{"compound": "Mg₄GeSiO₈", "space_group": "P3m1", "system": "neutral missing oxygen atom (site 1 of 4), supercell of 28 atoms", "method": "HSE03", "calculated widest gap near the Fermi level [eV]": 4.472, "calculated gap between filled and empty levels [eV]": 4.472}
{"compound": "spinel MgAl₂S₄", "system": "neutral missing magnesium atom, 28-atom cell, chemical potentials of the pure elements", "method": "r2SCAN", "formation energy [eV]": 5.62}
{"compound": "Si₃C(100) slab", "space_group": "Pmn2₁", "system": "d_slab = 6.7 Å", "method": "r2SCAN", "remark": "doubtful: it includes the strain energy of another functional's geometry", "surface energy [J/m²]": 1.44}
{"compound": "theta-Al₂O₃", "system": "oxygen-site nitrogen (site 2 of 3), N doping level: 5.56%", "method": "PBEsol", "net spin moment of the cell [μB]": 1, "largest spin moment on one atom [μB]": 0.528}
{"compound": "potassium tantalum niobium oxide K₂TaNbO₆", "space_group": "P4mm", "system": "neutral missing oxygen atom (next to 1 Ta), supercell of 30 atoms", "method": "PBE", "largest shift of a host atom [Å]": 0.208}
{"compound": "Sn₂GeSi", "space_group": "P3m1", "system": "neutral missing tin atom (next to 1 Ge and 3 Si), (0001)-oriented, in-plane biaxial strain of -0.75%, supercell size 36 atoms", "method": "PBE", "mean outward shift of the defect site's first shell of neighbours [Å]": -0.782, "largest shift of a host atom [Å]": 2.587}
{"compound": "Sn3SiS8", "space_group": "C2", "method": "PBE", "hole mass (harmonic mean over directions) [m_e]": 1.055}
{"compound": "IrCu7", "space_group": "P4/mmm", "system": "neutral Cu vacancy (site 1 of 4), 32-atom cell, Cu-rich", "method": "PBEsol", "formation energy [eV]": 1.50}